Boltzmann equation in r2SCAN gives Ca2Ga4Si5O18 (space group Cccm) a relative coherence contribution to the lattice thermal conductivity at 300 K (BTE, r2SCAN) of 18.76 % and a mean relative phonon linewidth at 300 K (BTE, r2SCAN) of 2.23 %. r2SCAN predicts that LiInCr4S8 (space group F-43m) has a bulk modulus of 78 GPa. r2SCAN gives GaLiZn$_3$ (space group P2$_1$/m) a bulk modulus of 51 GPa. HSE06 gives C$_{14}$Cl$_2$F$_8$ (space group P2$_1$/c) a calculated E$_{gap}$ of 2.33 eV. Ziman's formula (on r2SCAN's electron-phonon coupling, with PBEsol's spin-orbit correction) predicts that RbNa3Hg4 (space group Pmma) has a (1/ρ)(dρ/dT) of the phonon-limited resistivity at 300 K in r2SCAN with any SOC correction of 0.337 % per K. HSE06+D3 predicts that Y2HfO5 (space group Cmcm) has a volume of 15.2 Å3/atom. r2SCAN predicts that stannite BeCu$_2$S$_4$Sn (001) (remark: may be polar) has a surface energy per unit area of 1.29 J/m^2. r2SCAN predicts that Mn3Pt12Ga (space group Im-3m) has a largest local moment of 4.08 μ_B, a saturation magnetisation μ_0M_s of 0.68 T, a Fermi-level spin polarization magnitude of 17 % and an energy advantage of parallel spin alignment over the best alternative arrangement of 22 meV per magnetic atom.